Computed values

Crystal & Symmetry & Case & Method & Remark & E_vac − E_VBM [eV] \\
\hline
orthorhombic Sn2AsBr & Pmn2_1 & sheet, 2 layers & HSE06@PBE & - & 5.3 \\
orthorhombic tungsten molybdenum oxide (WMo3O12) & Amm2 & sheet, 1 layer & GGA-PBE & doubtful & 8.1 \\